Simulation summary

| formula | case | functional | remark | out-of-plane electric field in the film (negative if it opposes the polarization) [MV/cm] |
|---|---|---|---|---|
| a shorted capacitor of polar (Pca21) Hf0.5Zr0.5O2 (001) on Ti-ended TiN(111) and under Nb-ended NbN(111) | 8 cation planes thick, ordered alloy, rock-salt TiN and rock-salt NbN strained to fit the film, abrupt single-domain model, polarization counted from cubic fluorite, polarized away from the top interface | RPBE on r2SCAN+rVV10 geometries | not checked against measurements; an electrode reconstructed; the film became distorted at an interface | -3.2 |
| short-circuited metal-insulator-metal stack (metal: Pt(111), insulator: wurtzite Al0.67Sc0.33N(0001)) | 8 cation planes thick, ordered alloy with zigzag chains of the rarer cation, fcc Pt strained to fit the film, abrupt single-domain model, with 1 N removed and 1 O added for each outermost cation at its top interface, polarized away from the top interface | RPBE on r2SCAN+rVV10 geometries | not checked against measurements | 2.0 |
| (001)-oriented polar orthorhombic Hf0.5Zr0.5O2 (space group Pca2_1) between short-circuited nitrogen-terminated MoN(0001) electrodes | single-domain ordered-alloy film of 8 cation layers, abrupt interfaces, NiAs-type MoN coherently strained to the film, cubic fluorite as the polarization reference | PBEsol on r2SCAN+rVV10 geometries | not checked against measurements; the electrode is strained by up to 8.1%; an electrode reconstructed | 3.9 |
| tetragonal P4mm PbZr0.5Ti0.5O3(001) slab between two Co-terminated CoAl(001) contacts held at the same potential | 16 cation planes thick, ending in (Zr,Ti)O2 below and PbO above, ordered alloy, CsCl-type CoAl strained to fit the film, abrupt single-domain model, polarized away from the top interface | PBEsol on r2SCAN+rVV10 geometries | not checked against measurements; sensitive to spin; a band edge is near the Fermi level in r2SCAN+rVV10, so carriers may spill into the film | -3.9 |